- low-density amorphous InGaZnO4 (5.24 g/cm³), Ga atom (bonded to 5 O at 1.85 to 2.05 Å), defect-free, melt-quenched sample 1: r2SCAN meta-GGA (remark: such values missed their lab check; a learned potential made the glass; the sign means little, as η is near 1) ⁷¹Ga NMR quadrupolar coupling parameter C_Q 8.4 MHz, EFG asymmetry parameter η 0.98